First-principles data

With PET-OMat-S (machine-learned potential), we obtain for FeCo2Pt5Ni2 (P2/m, no. 10) an E_f of -0.14 eV/atom.

Calculations on the (001) EuIrSn2 surface (Cmcm, no. 63) (3.7 Å film) with r2SCAN yield a work function φ of 4.21 eV.

With LDA, we obtain for the point defect Pb(Sn) in Mn3SnGe2 (P6/mmm, no. 191) (1 in 6) (remark: doubtful: it includes the strain energy of another functional's geometry) an energy of substitution of 0.79 eV.

With PBEsol, we obtain for the point defect Pd(P)^{×} in MgPd3P (P-1, no. 2) (30-atom cell, from the pure elements) a formation enthalpy of 2.10 eV.

With HSE06, we obtain for the point defect V(Pb)^{×} (next to 1 S, 2 Se and 2 Te) in Pb6S4SeTe (Cm, no. 8) (36-atom cell, from the pure elements) (remark: doubtful: it includes the strain energy of another functional's geometry) a formation enthalpy of 1.85 eV.

With HSE06, we obtain for the (11-20) WMo2Ru3 surface (P-6m2, no. 187) (8.2 Å film) a calculated band gap Eg of 0.00 eV.

Calculations on the (010) CsMgTlTe2 surface (C2/m, no. 12) (4.7 Å film) with HSE06 yield a calculated lowest direct bandgap of 2.881 eV.

With BEEF-vdW, we obtain for the point defect H(i)^{×} in NaBe4As3 (P4/mmm, no. 123) (64-atom cell) a net magnetic moment of the simulation cell (spin only) of 0.998 μ_B.

Calculations on the point defect Cl(C) in copper(I) tetracyanoborate (P-43m, no. 215) (1 in 16) with r2SCAN yield a net magnetic moment of the simulation cell (spin only) of 1 μ_B and a largest on-site spin moment of 0.548 μ_B.

With HSE06, we obtain for the (110) Nb5Mo4Al surface (P4/mmm, no. 123) (6.9 Å film) a calculated band gap Eg of 0.00 eV.

With PET-OMat-S (machine-learned potential), we obtain for VPt5Ni6 (Immm, no. 71) a mean atomic volume of 13.0 A^3/atom.

Calculations on Ag substituting for Au in BaAu4Bi (F-43m) (1 in 16) with r2SCAN+SOC yield a near-Fermi-level density of states (DOS, window half-width ≈ 0.4 eV) of 0.335 states/eV per atom.